According to MACE-MPA-0 (machine-learned potential), SnCuNi₃Ca₂Si (P3m1) (lattice parameters set to Ca₂Ni₃CuSiGe values) has a G_Hill of 34.34 GPa, a Hill-averaged Young's modulus of 88.09 GPa, a c11 of 165.9 GPa, a c12 of 72.45 GPa, a c13 of 31.04 GPa and a c33 of 74.57 GPa.
At the SevenNet-0 (machine-learned potential) level, RePt6Zn (P4/mmm) shows a G_Hill of 46.88 GPa, a Hill-averaged Young's modulus of 132.4 GPa, a c11 of 294.9 GPa, a c12 of 227.8 GPa, a c13 of 229.5 GPa and a c33 of 291.3 GPa.